When cubic Bi₁₂HfO₂₀ (space group I23, cubic) (ε_biax = +3.6% in the (001) plane) is calculated with PET-OMAD-S (machine-learned potential), the volume per atom is 16.9 Å3/atom.